| Crystal | Space group | Case | Theory | Remark | Result |
|---|---|---|---|---|---|
| InS | Pnnm | -3.6% (100) biaxial strain | vdW-DF2 | - | elastic strain energy 11.81 meV per atom; mean in-plane stress σ∥ (positive = tensile) -1.883 GPa |
| InGaN2 | R-3m | +1.6% biaxial strain in the (10-10) plane | PBEsol | - | elastic strain energy 5.189 meV per atom; mean in-plane stress σ∥ (positive = tensile) 5.120 GPa |
| BeCd2ZnS4 | R3m | under uniaxial strain of -2.4% in the [11-20] direction | r²SCAN | - | elastic strain energy 2.408 meV per atom; uniaxial stress σ (positive in tension) -1.553 GPa |
| rhombohedral perovskite BiAlO3 | - | sheared by +6.75% between the [1-100] and [11-20] axes | LDA | - | elastic strain energy 15.34 meV per atom; σ_shear 6.736 GPa |
| In2Al2PAs3 | P3m1 | +1.2% (10-10) biaxial strain | r²SCAN | - | elastic strain energy 3.072 meV per atom; mean in-plane stress σ∥ (positive = tensile) 1.626 GPa |
| Ca2AuO2Br | R-3m | -1.5% (0001) biaxial strain | LDA | - | elastic strain energy 3.639 meV per atom; mean in-plane stress σ∥ (positive = tensile) -2.126 GPa |
| CuHg2InSe4 | I-4 | -0.5% biaxial strain in the (001) plane | r²SCAN | - | elastic strain energy 0.197 meV per atom; mean in-plane stress σ∥ (positive = tensile) -0.244 GPa |
| CsRb2At3 | P-3m1 | +1% (0001) biaxial strain | r²SCAN | - | elastic strain energy 0.360 meV per atom; mean in-plane stress σ∥ (positive = tensile) 0.101 GPa |
| Li2AlGaI8 | C2 | under uniaxial strain of -1.5% in the [001] direction | r²SCAN | - | elastic strain energy 0.171 meV per atom; uniaxial stress σ (positive in tension) -0.088 GPa |
| orthorhombic Sb2Se3 | Pnma | -3% biaxial strain in the (010) plane, other dimensions held | r²SCAN+D3(BJ) | doubtful | elastic strain energy 9.577 meV per atom |
| CdSnPAs | I212121 | (100) in-plane biaxial strain of +2%, no out-of-plane cell relaxation | PET-OMAD-S (machine-learned potential) | - | elastic strain energy 8.016 meV per atom; mean in-plane stress σ∥ (positive = tensile) 2.317 GPa |
| Mg2SeTe | R-3m | under uniaxial strain of -0.5% in the [1-100] direction | SOGGA11 | - | elastic strain energy 0.192 meV per atom; uniaxial stress σ (positive in tension) -0.433 GPa |
| Cs2Y2S3Te | P3m1 | -1.5% (0001) biaxial strain | SCAN | - | elastic strain energy 4.255 meV per atom; mean in-plane stress σ∥ (positive = tensile) -1.349 GPa |
| Al4NP2As | Pmm2 | -0.5% uniaxial strain along [001] | LDA | - | elastic strain energy 0.114 meV per atom; uniaxial stress σ (positive in tension) -0.368 GPa |
| Mg2Zn2STe3 | Pmm2 | +3% uniaxial strain along [100], other dimensions held | OFR2 | - | elastic strain energy 5.468 meV per atom; uniaxial stress σ (positive in tension) 2.073 GPa |
| Mg2CdZnO4 | R3m | under uniaxial strain of +3% in the [0001] direction | r²SCAN-L | - | elastic strain energy 7.401 meV per atom; uniaxial stress σ (positive in tension) 8.014 GPa |
| In3Al2P5 | I-4m2 | -2% (001) biaxial strain | GFN1-xTB (tight binding) | - | elastic strain energy 5.003 meV per atom; mean in-plane stress σ∥ (positive = tensile) -1.672 GPa |
| GeBi2Te4 | R-3m | -0.5% uniaxial strain along [0001] | r²SCAN+rVV10 | - | elastic strain energy 0.080 meV per atom; uniaxial stress σ (positive in tension) -0.159 GPa |
| tetragonal zircon BiVO4 | I41/amd | +1.5% (001) biaxial strain | LDA | - | elastic strain energy 3.766 meV per atom; mean in-plane stress σ∥ (positive = tensile) 3.022 GPa |
| Al2WO6 | P-31m | -1.2% (0001) biaxial strain | r²SCAN+D3(BJ)-ATM | - | elastic strain energy 4.320 meV per atom; mean in-plane stress σ∥ (positive = tensile) -6.319 GPa |
| stannite Cu2HgSiTe4 | - | under uniaxial strain of +0.8% in the [100] direction | PBEsol | - | elastic strain energy 0.228 meV per atom; uniaxial stress σ (positive in tension) 0.328 GPa |
| MgHgBeS3 | Imm2 | -4.5% biaxial strain in the (001) plane, other dimensions held | r²SCAN | - | elastic strain energy 40.98 meV per atom; mean in-plane stress σ∥ (positive = tensile) -7.780 GPa |
| ZrSe5 | Cmcm | -2.4% uniaxial strain along [001] | rVV10 | - | elastic strain energy 3.375 meV per atom; uniaxial stress σ (positive in tension) -1.676 GPa |
| Mn6InGaC2 | Fm-3m | under uniaxial strain of -1% in the [001] direction | PET-OMat-S (machine-learned potential) | - | elastic strain energy 0.732 meV per atom; uniaxial stress σ (positive in tension) -2.160 GPa |